Calculated properties

Q: What does AM05 give for Zn on the Cu site in L21 HfCu2Al (site fraction 1/16)?
A: The D(E) averaged from about 0.4 eV below to about 0.4 eV above E_F is 0.312 states/eV per atom.